formula & symmetry & case & experimental value & method & remark & result \\
\hline
NiAs-type SnCu & P63/mmc & - & - & optB88-vdW & - & density of states within about 0.2 eV of the Fermi level 0.353 states/eV per atom; mean Fermi velocity 11.48 10⁵ m/s \\
Y4Ga2O & I4/mmm & - & - & HSE12 & doubtful: the average over energy may be far from the value at the Fermi level itself, and can even change the other way & density of states within about 0.2 eV of the Fermi level 0.127 states/eV per atom \\
Ca3Zr2TiN6 & C2/m & - & - & HSEsol+SOC & - & theoretical smallest direct gap 1.925 eV; hole mass (harmonic mean over directions) 0.379 m_e \\
trigonal BiO6SbSr & P312 & - & - & SevenNet-0 (machine-learned potential) & - & shear modulus (Hill average) 35.02 GPa; Young's modulus (Hill average) 91.45 GPa; elastic constant C11 169.5 GPa; elastic constant C12 84.57 GPa; elastic constant C13 47.44 GPa; elastic constant C33 79.73 GPa \\
Cd2Sc3InO8 & R-3m & - & - & DFT-HSE06 & doubtful: it includes the strain energy of another functional's geometry & energy of mixing from CdIn2O4 and CdSc2O4 in the Fd-3m structure 15.39 meV/atom \\
hexagonal cadmium(II) sulfide & - & -1% [0001] uniaxial strain & unstrained CdS (P63mc): band gap = 2.42 eV (bulk) & SCAN & - & theoretical band gap 1.58 eV \\
monoclinic Te4TiZr & C2/m & at a pressure of 3 GPa & - & rVV10 & - & lowest optical phonon at the zone centre (negative if imaginary) 71.68 cm⁻¹ \\
trigonal NbTaZr & P3m1 & - & - & PET-OMat-S (machine-learned potential) & without LO-TO splitting & highest zone-center phonon frequency 149 cm-1 \\
Co5Al & Cmmm & - & - & MACE-MPA-0 (machine-learned potential) & - & volume 11.3 Å³/atom \\
hexagonal NV2Zn & P63/mmc & cell parameters taken from Ti2ZnN & - & DFT-HSE06 & - & density of states within about 0.2 eV of the Fermi level 0.475 states/eV per atom \\
Mg2SeTe & P3m1 & - & - & DFT-PBEsol & - & lowest optical phonon at the zone centre (negative if imaginary) 45.25 cm⁻¹; mean electronic relative permittivity 5.272; long-wavelength refractive index (mean over directions) 2.296; birefringence (extraordinary less ordinary index) 0.036 \\
triclinic Cl3I3In2Pb & P1 & - & - & DFT-PBEsol & - & mean electronic relative permittivity 5.216; long-wavelength refractive index (mean over directions) 2.284 \\